| Formula | Method | Remark | E_step − E_terrace (adatom at the lower step edge) [eV] |
|---|---|---|---|
| a single Ti adatom at an A step (with a square microfacet) of Au(111) | r2SCAN+rVV10 | the adatom is metastable, as it's lower once it enters or rearranges the surface | -1.059 |
| lone Pt adatom at a square-microfaceted A step on Ru(0001) | PBEsol | - | -1.244 |
| one adsorbed platinum atom at a step with a triangular microfacet (B type) on the (0001) surface of zirconium | RPBE | the program warned about an electronic state; the slab's magnetism may be an artefact | -0.189 |
| Sn monomer at a close-packed step on W(110) | r2SCAN+rVV10 | the slab's magnetism may be an artefact | -0.684 |
| a single Al adatom at an A step (with a square microfacet), with Cu in every second site of its edge, of Al(111) | PBEsol | the added element's arrangement is assumed | -0.753 |
| a single Mg adatom at an A step (with a square microfacet) of Co(0001) | RPBE | the program warned about an electronic state | -0.428 |
| lone Ta adatom at a square-microfaceted A step on Ti(0001) | RPBE | the adatom is metastable, as it's lower once it enters or rearranges the surface | -0.951 |
| Zr monomer at a close-packed step on V(110) | r2SCAN+rVV10 | - | -0.649 |
| lone Ti adatom at a square-microfaceted A step on Pd(111) | r2SCAN+rVV10 | the adatom is metastable, as it's lower once it enters or rearranges the surface; the slab's magnetism may be an artefact | -1.157 |
| a single Fe adatom at an A step (with a square microfacet) of Rh(111) | RPBE | - | -0.850 |